{"compound": "anatase TiO2", "space_group": "I41/amd", "system": "Cr on Ti's site, charge 0, spin 1, about C2v symmetry, nucleus: O with 2 Ti at 1.90 to 1.96 Å and 1 Cr at 1.95 Å, 1.95 Å from the atom with the most spin, mean of 2 alike", "method": "DD-PBE0 on HSE06 geometries", "¹⁷O A_iso [MHz]": 2.09, "axial component of the ¹⁷O hyperfine tensor, (A∥ − A_iso)/2 [MHz]": 1.63, "¹⁷O quadrupolar coupling constant C_Q [MHz]": -2.47, "Voronoi spin population of the atom [electrons]": 0.028}
{"compound": "alpha-Al2O3", "system": "sulfur dopant on an oxygen site (SO), charge +1, spin 1/2, about C2 symmetry, nucleus: O with 4 Al at 1.87 to 2.07 Å, 2.69 Å from the atom with the most spin, mean of 2 alike", "method": "PBEsol on HSE06 geometries", "remark": "this charge is never the stable one", "¹⁷O A_iso [MHz]": -18.5, "axial component of the ¹⁷O hyperfine tensor, (A∥ − A_iso)/2 [MHz]": -14.5, "¹⁷O quadrupolar coupling constant C_Q [MHz]": 2.01, "Voronoi spin population of the atom [electrons]": 0.092}
{"compound": "monoclinic ZrO2", "space_group": "P2_1/c, No. 14", "system": "complex of a titanium dopant on a zirconium site and interstitial fluorine (Ti_Zr–F_i), charge -2, spin 1/2, about C1 symmetry, nucleus: O with 2 Zr at 2.04 to 2.07 Å, 1 Ti at 2.13 Å and 1 F at 2.30 Å, 2.13 Å from the atom with the most spin", "method": "HSE06 hybrid DFT", "¹⁷O A_iso [MHz]": 1.66, "axial component of the ¹⁷O hyperfine tensor, (A∥ − A_iso)/2 [MHz]": -1.82, "¹⁷O quadrupolar coupling constant C_Q [MHz]": 2.58, "quadrupole asymmetry parameter": 0.21, "Voronoi spin population of the atom [electrons]": 0.013}
{"compound": "monoclinic HfO2", "space_group": "P2_1/c, No. 14", "system": "complex of a fluorine dopant on an oxygen site and an yttrium dopant on a hafnium site (FO–YHf), charge -1, spin 1/2, on the O site with 3 Hf at a mean 2.08 Å, about C1 symmetry, nucleus: O with 4 Hf at 2.12 to 2.29 Å, 2.12 Å from the atom with the most spin", "method": "PBEsol on HSE06 geometries", "¹⁷O A_iso [MHz]": -1.23, "axial component of the ¹⁷O hyperfine tensor, (A∥ − A_iso)/2 [MHz]": -6.14, "¹⁷O quadrupolar coupling constant C_Q [MHz]": 0.28, "Voronoi spin population of the atom [electrons]": 0.078}
{"compound": "antiferrodistortive SrTiO3", "system": "rhodium dopant on a titanium site (RhTi), charge +1, spin 1, about C1 symmetry, nucleus: O with 1 Ti at 1.93 Å, 1 Rh at 1.99 Å and 2 Sr at 2.67 to 2.70 Å, 1.99 Å from the atom with the most spin", "method": "PBEsol on HSE06 geometries", "remark": "some of the distortion may be the host's own", "¹⁷O A_iso [MHz]": -0.05, "axial component of the ¹⁷O hyperfine tensor, (A∥ − A_iso)/2 [MHz]": -2.46, "¹⁷O quadrupolar coupling constant C_Q [MHz]": -4.98, "Voronoi spin population of the atom [electrons]": 0.029}
{"compound": "ZnO", "system": "complex of a nitrogen dopant on an oxygen site and a sodium dopant on a zinc site (NO–NaZn), charge +2, spin 1, about C1 symmetry, nucleus: O with 4 Zn at 1.93 to 1.98 Å, 3.15 Å from the atom with the most spin", "method": "DD-PBE0 on HSE06 geometries", "¹⁷O A_iso [MHz]": -3.74, "axial component of the ¹⁷O hyperfine tensor, (A∥ − A_iso)/2 [MHz]": -1.49, "¹⁷O quadrupolar coupling constant C_Q [MHz]": -0.52, "Voronoi spin population of the atom [electrons]": 0.015}
{"compound": "alpha-quartz SiO2", "space_group": "P3_221, No. 154", "system": "complex of an arsenic dopant on a silicon site and a gallium dopant on a silicon site (AsSi–GaSi), charge -1, spin 1/2, about C1 symmetry, nucleus: O with 1 As at 1.69 Å and 1 Ga at 1.82 Å, 1.69 Å from the atom with the most spin", "method": "r²SCAN on HSE06 geometries", "remark": "this charge is never the stable one; in a test radical the isotropic part was over 25% off the all-electron value", "¹⁷O A_iso [MHz]": -40.7, "axial component of the ¹⁷O hyperfine tensor, (A∥ − A_iso)/2 [MHz]": -6.63}
{"compound": "monoclinic Ga2O3", "system": "complex of an aluminum dopant on a gallium site and a calcium dopant on a gallium site (AlGa–CaGa), charge 0, spin 1/2, on the Ga site with 6 O at a mean 2.00 Å and the Ga site with 6 O at a mean 2.00 Å, about C1 symmetry, nucleus: O with 1 Ga at 1.92 Å, 1 Al at 1.96 Å and 1 Ca at 2.32 Å, with the most spin", "method": "HSE06 hybrid DFT", "¹⁷O A_iso [MHz]": -51.6, "axial component of the ¹⁷O hyperfine tensor, (A∥ − A_iso)/2 [MHz]": -125, "¹⁷O quadrupolar coupling constant C_Q [MHz]": -14.0, "quadrupole asymmetry parameter": 0.57, "Voronoi spin population of the atom [electrons]": 0.835, "integrated s spin density inside the atomic PAW sphere [electrons]": 0.013}
{"compound": "HfZrO4", "space_group": "Pc", "system": "Al on Zr's site next to interstitial H, polar orthorhombic phase, Hf and Zr in alternate (001) planes, charge +1, spin 1/2, about C1 symmetry, nucleus: O with 1 Zr at 2.04 Å, 1 Hf at 2.11 Å and 1 O at 2.28 Å, with the most spin", "method": "PBEsol on HSE06 geometries", "remark": "a lower, rearranged state exists", "¹⁷O A_iso [MHz]": -23.4, "axial component of the ¹⁷O hyperfine tensor, (A∥ − A_iso)/2 [MHz]": -75.6, "¹⁷O quadrupolar coupling constant C_Q [MHz]": -7.74, "Voronoi spin population of the atom [electrons]": 0.490}
{"compound": "bixbyite Y2O3", "system": "titanium dopant on an yttrium site (TiY), charge +2, spin 1/2, on the Y site with 6 O at a mean 2.28 Å, about C1 symmetry, nucleus: O with 3 Y at 2.25 to 2.36 Å, with the most spin", "method": "HSE06 hybrid DFT", "¹⁷O A_iso [MHz]": -41.3, "axial component of the ¹⁷O hyperfine tensor, (A∥ − A_iso)/2 [MHz]": -121, "¹⁷O quadrupolar coupling constant C_Q [MHz]": -14.8, "quadrupole asymmetry parameter": 0.06, "Voronoi spin population of the atom [electrons]": 0.819, "integrated s spin density inside the atomic PAW sphere [electrons]": 0.011}
{"compound": "rutile GeO2", "space_group": "P4_2/mnm, No. 136", "system": "zinc dopant on a germanium site (ZnGe), charge +1, spin 3/2, about C2h symmetry, nucleus: O with 2 Ge at 1.84 to 1.89 Å and 1 Zn at 1.95 Å, 2.53 Å from the atom with the most spin, mean of 2 alike", "method": "r²SCAN on HSE06 geometries", "remark": "in a test radical the isotropic part was over 25% off the all-electron value", "¹⁷O A_iso [MHz]": -15.3, "axial component of the ¹⁷O hyperfine tensor, (A∥ − A_iso)/2 [MHz]": -9.96}
{"compound": "HfSiO4", "space_group": "I4_1/amd, No. 141", "system": "complex of an aluminum dopant on a silicon site and a phosphorus dopant on a silicon site (AlSi–PSi), charge -1, spin 1/2, about C1 symmetry, nucleus: O with 1 P at 1.69 Å and 2 Hf at 2.11 to 2.17 Å, 1.69 Å from the atom with the most spin", "method": "HSE06 hybrid DFT", "remark": "this charge is never the stable one", "¹⁷O A_iso [MHz]": -152, "axial component of the ¹⁷O hyperfine tensor, (A∥ − A_iso)/2 [MHz]": -27.4, "¹⁷O quadrupolar coupling constant C_Q [MHz]": -4.14, "quadrupole asymmetry parameter": 0.55, "Voronoi spin population of the atom [electrons]": 0.172, "integrated s spin density inside the atomic PAW sphere [electrons]": 0.017}